Calculated properties

At the r2SCAN meta-GGA level, a Zn atom (bonded to 4 O; 3.99 Å from the defect) (the lower in shift of 2 such) at an O vacancy with one H 3.0 Å away (charge -1; as H on metal; the missing O was bonded to 1 In and 3 Zn; the metals nearest to the vacant site are Zn at 1.4 Å, Zn at 1.5 Å, In at 2.1 Å, Zn at 2.5 Å and Zn at 3.2 Å) in amorphous In-Zn-O with In:Zn = 1:3 (remark: not checked against measurements; a learned potential made the glass; it may ionize in a larger cell; metals trap two of the electrons, and in HSE06 such forms are almost never as stable as charge +1; without the cell's charged background, about 0.2 eV higher per unit of positive charge; with the core hole its sign may differ) shows an initial-state contribution to the Zn 1s binding energy shift from the average over Zn atoms in the defect-free film of -0.01 eV and a change in the atom's initial-state Zn 1s binding energy on introducing the defect of 0.01 eV.